- Pd, +3.6% uniaxial strain along [110], other dimensions held: r2SCAN mean distance to the nearest neighbour 2.764 Å, shortest distance from Pd to its first shell of neighbours 2.764 Å, longest distance from Pd to its first shell of neighbours 2.863 Å
- orthorhombic SnPb3S4 [Amm2, orthorhombic], +1.6% biaxial strain in the (001) plane, other dimensions held: r²SCAN+rVV10 mean distance to the nearest neighbour 2.648 Å, shortest distance from Pb to its first shell of neighbours 2.664 Å, longest distance from Pb to its first shell of neighbours 3.031 Å
- orthorhombic V2BiTaO10 [Amm2, orthorhombic], on the lattice of TaNbV2O10: r2SCAN mean distance to the nearest neighbour 1.785 Å, mean distance from the Bi site to its 5 nearest neighbours 2.043 Å
- hexagonal Sc2AsSe [P6_3/mmc, hexagonal], on the lattice of Sc2AsTe: r2SCAN mean distance to the nearest neighbour 2.797 Å, mean distance from the Se site to its 6 nearest neighbours 2.927 Å